{"compound": "Sc4GaC2Bi", "space_group": "P-6m2, hexagonal", "method": "PET-OMat-S (machine-learned potential)", "remark": "without LO-TO splitting", "highest-frequency Γ mode without LO–TO splitting [cm-1]": 518}
{"compound": "Al2C", "space_group": "P-3m1", "system": "(11-20) surface, 7.7 Å film", "method": "r2SCAN meta-GGA", "density of electronic states g(E) within roughly 0.2 eV on either side of the Fermi level [states/eV per atom]": 0.177}
{"compound": "In6NP3As2", "space_group": "Pm, monoclinic", "system": "Sn_In center (site 2 of 6), substituted fraction x = 1/12", "method": "MACE-MPA-0 (machine-learned potential)", "ΔE_sub [eV]": 0.38}
{"compound": "Li14Cu2O9", "space_group": "P-3, trigonal", "method": "HSE12s", "magnetic moment [Bohr magnetons per atom]": 0.08}
{"compound": "BaCu2P4", "space_group": "Fddd, orthorhombic", "system": "(010) facet, thickness t = 12.6 Å", "method": "HSE06 hybrid DFT", "WF [eV]": 3.65}
{"compound": "Co2GaGe", "space_group": "Fm-3m", "method": "DFT-LDA", "density of electronic states g(E) within roughly 0.2 eV on either side of the Fermi level [states/eV per atom]": 0.425, "Fermi-surface average of vF [10⁵ m/s]": 4.422, "spin polarization ratio near the Fermi energy [%]": 22.40, "highest spin moment of any atom [μB]": 0.599}
{"compound": "Pt3In7", "space_group": "Im-3m, cubic", "method": "MS-PBEl", "density of electronic states g(E) within roughly 0.4 eV on either side of the Fermi level [states/eV per atom]": 0.251}
{"compound": "V3Ir5", "space_group": "Amm2, orthorhombic", "system": "Pd_Ir center (site 2 of 3), substituted fraction x = 1/20", "method": "HSE06 hybrid DFT", "remark": "doubtful: it includes the strain energy of another functional's geometry", "ΔE_sub [eV]": 0.57}
{"compound": "Pd2ZnIn", "space_group": "P4/mmm, tetragonal", "method": "r2SCAN meta-GGA", "a [Å]": 3.054, "c [Å]": 6.724}
{"compound": "CdZn5SeTe5", "space_group": "P3m1, trigonal", "system": "neutral Va_Cd center, relative to the pure elements, supercell of 48 atoms", "method": "r2SCAN meta-GGA", "energy of formation [eV]": 3.08}
{"compound": "Cu2InAlTe4", "space_group": "I-42m, tetragonal", "system": "(100) facet, thickness t = 9.1 Å", "method": "HISS", "calculated minimum vertical band gap [eV]": 1.595}
{"compound": "HfWCr4", "space_group": "F-43m, cubic", "system": "Ti_Cr center, substituted fraction x = 1/16", "method": "BLYP", "density of electronic states g(E) within roughly 0.4 eV on either side of the Fermi level [states/eV per atom]": 0.983}